Simulation summary

At the optB88-vdW level, MgCd5S2Te4 (P3m1) (pressurized to 6 GPa) shows a mean atomic volume of 29.0 Å^3/atom.

At the PBEsol+D3(BJ) level, ordered Ba0.5Sr0.5PbO3 (Imm2) shows a computed E_g (direct) of 0.426 eV.

According to rVV10, SnBi4O7 (P-3m1) has a minimum optical phonon frequency ω_min at the Γ point (imaginary modes negative) of -140.6 1/cm.

According to r2SCAN-L, Zn2CuAl (Cmmm) has a computed band gap E_g of 0.00 eV.

At the AM05 level, CaLaCd2Si2 (Imm2) (remark: doubtful: it relaxed to a cell whose proportions differ from the given one's by over 8%) shows a mean atomic volume of 23.1 Å^3/atom.

At the PBEsol level, TiWVC3 (P3m1) (under biaxial strain of +1% in the (10-10) plane) shows a DOS near E_F (about ±0.2 eV) of 0.475 states/eV per atom, an E(ε) − E(0) of 3.955 meV per atom and an average in-plane stress (tensile positive) of 6.447 GPa.

At the HSE03 level, SrPbHg2O2S2 (P3m1) shows a computed band gap E_g of 1.88 eV.

According to PBEsol, GaAl5PAs5 (P3m1) (under biaxial strain of +1.2% in the (0001) plane) (remark: without LO-TO splitting) has a maximum zone-center phonon frequency (no LO-TO splitting) of 428 1/cm.